First-principles data

PBE run on Zr2Hf2H7O (Cmm2), SL with (m, n) = (1, 1) finished: ρ_calc = 8.284 g cm⁻³, mean NN distance = 2.077 angstrom, unit-cell edge length a = 6.815 angstrom, b = 6.832 angstrom, length of lattice vector c = 4.843 angstrom, average nearest-neighbor distance around Zr (CN = 8) = 2.108 angstrom
PBEsol run on GaAlLa2O6 (P4/mmm), SL with (m, n) = (1, 1) finished: ρ_calc = 6.999 g cm⁻³, mean NN distance = 2.051 angstrom, unit-cell edge length a = 3.822 angstrom, length of lattice vector c = 7.644 angstrom, average nearest-neighbor distance around Al (CN = 6) = 1.893 angstrom, average nearest-neighbor distance around Ga (CN = 6) = 1.928 angstrom
PET-MAD-S 1.6 (machine-learned potential) run on HfSTe, ultrathin sheet (remark: doubtful: it includes the strain energy of another functional's geometry) finished: E_form = -1.2 eV/atom
r²SCAN run on VTa2N3 (P-6) (remark: doubtful: it includes the strain energy of another functional's geometry) finished: E_form = -1.3 eV/atom
PBE+D3(BJ) run on VPO3, sheet, two layers, parallel, O over a deeper O (remark: doubtful: the cells may be in different spin or electronic states, so their differences needn't come from the stated change) finished: net spin moment = 0.6 μB/atom
PET-MAD-S 1.6 (machine-learned potential) run on CuAu-ordered Ga2SbAs, SL with (m, n) = (1, 1) finished: elastic Debye temperature θ_D = 284.3 K
AM05 run on MoWSe2TeS (P3m1), SL with (m, n) = (1, 1) finished: calculated band gap = 0.4 eV
PET-OMat-S+D3(BJ) (machine-learned potential) run on FeSeS (P2/m), SL with (m, n) = (1, 1) finished: elastic Debye temperature θ_D = 565.8 K
LDA run on PtSSe, sheet, two layers, turned 180°, Se over Se finished: calculated band gap = 0.6 eV
WC run on NiCo2Fe (P3m1) finished: N(E) within ~0.4 eV of E_F = 0.991 states/eV per atom, spin polarization near E_F = -44.75 %, highest spin magnetic moment among all atomic sites = 2.356 Bohr magnetons
SevenNet-0 (machine-learned potential) run on NbTa2N3 (P-6) finished: elastic stiffness coefficient c44 = 107.3 GPa
LDA run on GaIn3Se2S2 (P3m1) finished: average electron effective mass = 0.10 m_e
PBEsol run on WB4 (Immm) finished: unit-cell edge length a = 2.957 angstrom, b = 4.952 angstrom, length of lattice vector c = 5.773 angstrom, ρ_calc = 8.921 g cm⁻³, mean NN distance = 1.872 angstrom, average nearest-neighbor distance around W (CN = 12) = 2.275 angstrom; vs measured: WB4 (P63/mmc): density = 10.158 g/cm³
MS2 run on CsSnIBr2 (P4/mmm) (remark: doubtful: it includes the strain energy of another functional's geometry) finished: E_form = -1.2 eV/atom
PET-OMat-S (machine-learned potential) run on CeYCu2Zn2P4 (Pc), 2 + 2 superlattice finished: E_form = -0.8 eV/atom
SevenNet-0 (machine-learned potential) run on NiAgCu2 (P4/mmm) finished: V/N = 13 Å3/atom